formula  system  functional  integrated spin density summed over all C sites [electrons]  integrated spin density summed over all Si sites [electrons]
4H-silicon carbide  (C_Si–V_Si) defect complex, 4H phase, net charge -2, total spin 1, silicon h site and silicon k site, approximate point group C1  PBEsol on HSE06 geometries  1.87  0.13